{"compound": "ordered HgS0.2Se0.8", "space_group": "No. 160", "method": "HSE06", "heat of formation [eV atom⁻¹]": -0.30}
{"compound": "SrMgCu2Hg2", "space_group": "No. 164", "method": "r2SCAN-L", "heat of formation [eV atom⁻¹]": -0.17}